Compound & Theory & Remark & Electron barrier from the lower sheet into the upper [eV] \\
\hline
bilayer with ZrSSe on top of W0.25Mo0.75Te2 & r2SCAN+rVV10 with HSE06 band edges & unreliable, as it has next to no gap & -1.11 \\
bilayer with PtSe2 on top of MoSi2N4 & r2SCAN+rVV10 with HSE06 band edges & - & -0.497 \\
bilayer with SnO on top of Bi2Te2S & r2SCAN+rVV10 with HSE06 band edges & - & 2.69 \\
bilayer with PtTeS on top of GeSe & r2SCAN+rVV10 with HSE06 band edges & unreliable, as it has next to no gap & -1.50 \\
bilayer with CaFI on top of BiClTe & r2SCAN+rVV10 with HSE06 band edges & - & 2.62 \\
bilayer with SnS2 on top of In2Se3-tet & r2SCAN+rVV10 with HSE06 band edges & - & -0.906 \\
bilayer with Cu2WS4 on top of HfSSe & r2SCAN+rVV10 with HSE06 band edges & - & 0.920 \\
bilayer with YOI on top of PdS2 & r2SCAN+rVV10 with HSE06 band edges & - & 1.55 \\
bilayer with WSeTe on top of InSe & r2SCAN+rVV10 with HSE06 band edges & - & 0.838 \\
CH on MgAl2S4 & r2SCAN+rVV10 with HSE06 band edges & - & 1.89 \\
bilayer with BN on top of MgAl2S4 & r2SCAN+rVV10 with HSE06 band edges & - & 1.89 \\
bilayer with Mg(OH)2 on top of In2Se3-tet & r2SCAN+rVV10 with HSE06 band edges & - & 3.02 \\
bilayer with SnSe on top of PbI2 & r2SCAN+rVV10 with HSE06 band edges & - & 1.07 \\
bilayer with Sb2Te3 on top of ZrSeS & r2SCAN+rVV10 with HSE06 band edges & - & 0.276 \\
ZrS2 on Mo0.5W0.5Se2 & r2SCAN+rVV10 with HSE06 band edges & - & -1.26 \\
bilayer with PtSeS on top of ZrS2 & r2SCAN+rVV10 with HSE06 band edges & - & 0.378 \\
MoSSe on Mo0.25W0.75S2 & r2SCAN+rVV10 with HSE06 band edges & - & 0.245 \\
bilayer with MoSSe on top of HfS2 & r2SCAN+rVV10 with HSE06 band edges & - & 1.19 \\
Mo0.25W0.75Te2 on In2Se3-oct & r2SCAN+rVV10 with HSE06 band edges & unreliable, as it has next to no gap & 1.49 \\
bilayer with SnS on top of SiH & r2SCAN+rVV10 with HSE06 band edges & - & -0.300 \\
GaGeTe on Mo0.25W0.75S2 & r2SCAN+rVV10 with HSE06 band edges & - & 0.167 \\
bilayer with MgBr2 on top of MoSi2N4 & r2SCAN+rVV10 with HSE06 band edges & - & 1.41 \\
bilayer with SbI3 on top of HfS2 & r2SCAN+rVV10 with HSE06 band edges & - & 0.822 \\
bilayer with WSTe on top of SnS & r2SCAN+rVV10 with HSE06 band edges & - & -0.0629 \\
bilayer with W0.25Mo0.75Se2 on top of SnSe2 & r2SCAN+rVV10 with HSE06 band edges & - & 1.29 \\
LaOCl on SnS & r2SCAN+rVV10 with HSE06 band edges & - & 0.751 \\
bilayer with YOI on top of MgPSe3 & r2SCAN+rVV10 with HSE06 band edges & - & 1.15 \\
bilayer with In2Se3-tet on top of GaS & r2SCAN+rVV10 with HSE06 band edges & - & -0.460 \\
bilayer with phosphorene on top of Cu2WS4 & r2SCAN+rVV10 with HSE06 band edges & - & 0.0164 \\
bilayer with Mg(OH)2 on top of WSSe & r2SCAN+rVV10 with HSE06 band edges & - & 2.31 \\
bilayer with LaOBr on top of WS2 & r2SCAN+rVV10 with HSE06 band edges & - & 1.43 \\
PtTeSe on Sb2Te2Se & r2SCAN+rVV10 with HSE06 band edges & - & 0.0680 \\